monoclinic yttrium bismuth oxide (Y2Bi2O) in C2/m, No. 12, (2 0 -1) facet by r²SCAN+rVV10 => workfunction 4.9 eV
BaCeTiN3 in P21/c by DFT (r2SCAN) (remark: the magnetic order is undecided) => maximum local magnetic moment 0.89 μB, saturation magnetisation μ_0M_s 0.11 T, E(lowest non-FM order) − E(FM) 0.0 meV per magnetic atom
monoclinic Zr8C3Se6 in P21/m, No. 11 by DFT (r2SCAN) => ΔH_f -1.3 eV per atom
Li2BaSrSb2 in P-3m1 by DFT (r2SCAN) => net magnetization 0.0 μB per atom
monoclinic titania in C2/m, No. 12 by r²SCAN+U => ΔH_f -3.3 eV per atom [measured: TiO2 (phase not stated): formation enthalpy = -944.7 kJ/mol, or -3.264 eV/atom (298 K)]
rhombohedral aluminum chromium vanadium oxide (AlCrV2O6) in R3, No. 146 by hybrid DFT (HSE06) => cell volume per atom 10 Å³/atom
GeS2 in I-4 by hybrid DFT (HSE06) => theoretical band gap 3.7 eV [measured: GeS2 (phase not stated): band gap = 3.4 eV]
monoclinic mercurous sulphate in P2/c, No. 13 by DFT (r2SCAN) => ΔH_f -1.1 eV per atom [measured: formation enthalpy = -743.1 kJ/mol (monoclinic, 298 K)]
NiAs-type magnesium selenide in P63/mmc, No. 194 by hybrid DFT (HSE06) => net magnetization 0.0 μB per atom
monoclinic LaY5W4Sb2O24 in P2, No. 3 by DFT (PBEsol) => cell volume per atom 13 Å³/atom
BaCaTh2O6 in P-3m1 by DFT (r2SCAN) => cell volume per atom 17 Å³/atom
monoclinic V4Mn5Co intermetallic in C2/m, No. 12 by DFT (r2SCAN) => average energy of a set of vacancies 2.63 eV
cubic silver aluminum sulfide (AgAl5S8) in P4332, No. 212 by hybrid DFT (HSE06) => theoretical band gap 2.2 eV
cubic ruthenium platinum arsenide (RuPtAs) in Fm-3m, No. 225 by r²SCAN+rVV10 => net magnetization 0.0 μB per atom
ErHfN2 in Fd-3m by DFT (r2SCAN) => cell volume per atom 13 Å³/atom
orthorhombic BTON in Cmc21, No. 36 by r²SCAN+rVV10 => cell volume per atom 14 Å³/atom
triclinic ordered Na0.5Li1.5MgGeSe4 in P1, No. 1 by HSEsol => ΔH_f -1.0 eV per atom
Ti13B12 in Cmmm by r²SCAN, with faces that a learned potential relaxed and DFT didn't => E_f (5 nm NP, from slabs relaxed by MLIP, not DFT) -0.511 eV per atom
Ag2Ga2Te3S in C2, interstitial H by the study of a defect (r²SCAN+rVV10, against HSE06's band edges) => defect formation enthalpy at mid-gap E_F under the growth conditions most favourable to the defect 1.65 eV
monoclinic EuP5O14 in P21/c, No. 14 by DFT (r2SCAN) => calculated density 3.46 g/cm3, formation energy with respect to competing phases -27 meV atom⁻¹, E_coh 5.39 eV per atom
hexagonal Hf12C8As3 in P63/mcm, No. 193, rich: C by DFT (r2SCAN) => surface energy of the most stable facet and termination in the C-rich limit 1.80 J/m², work function Φ for the most stable facet and termination at the C-rich limit 5.21 eV
trigonal BiW2Se4Br3 in P312, No. 149, (10-12) facet by DFT (r2SCAN) (remark: may be polar) => specific surface energy 0.4 J/m²
monoclinic Sn3O4F4 in P21/c, No. 14 by r²SCAN+rVV10 => calculated density 5.76 g/cm3, formation energy with respect to competing phases 71 meV atom⁻¹, E_coh 4.51 eV per atom
monoclinic Rh3Bi4 intermetallic in C2/m, No. 12 by DFT (r2SCAN) => incompressibility 72 GPa
tetragonal GaTi2GeTe2 in P-4m2, No. 115 by DFT (r2SCAN) => incompressibility 86 GPa
rhombohedral Y3Ag2Al7 intermetallic in R-3m, No. 166 by DFT (r2SCAN) => calculated density 4.80 g/cm3, formation energy with respect to competing phases -30 meV atom⁻¹, E_coh 4.10 eV per atom, N(E_F) 0.35 per eV per atom
cubic Na3Fe3Te2O12 in Ia-3d, No. 230 by r²SCAN+rVV10 => incompressibility 103 GPa
monoclinic barium gallium thorium nitride (BaGaThN3) in C2/c, No. 15 by r²SCAN+rVV10 => incompressibility 116 GPa
orthorhombic Ca5Ge2Te2 in Cmce, No. 64 by r²SCANh => theoretical band gap 1.7 eV
orthorhombic HfTa3Co2 intermetallic in Fmm2, No. 42, (1 1 0) facet, non-spin-polarized by DFT (r2SCAN) => specific surface energy 2.8 J/m²
orthorhombic Sc2Ti3CN4 in Cmcm, No. 63 by DFT (r2SCAN) => incompressibility 249 GPa
trigonal Na3Ga3(TeO6)(AsO4)2 in P321, No. 150 by DFT (PBEsol) => ΔH_f -1.7 eV per atom